SiC in F-43m, struck C lattice atom, E_PKA = 22.6 eV, single run, coordination 4 Si, 184-atom box, 0 K, recoil angle ≈3° to [111] and 68° to a PKA-to-neighbor bond vector, impact parameter b = 1.6 Å for Si 3.2 Å ahead by r2SCAN molecular dynamics → number of surviving C vacancies 1, number of surviving Si vacancies 0.00, final count of defect atoms (interstitials + shifted atoms + antisites) 2, like-atom replacement count 0.00, final PKA displacement 5.8 Å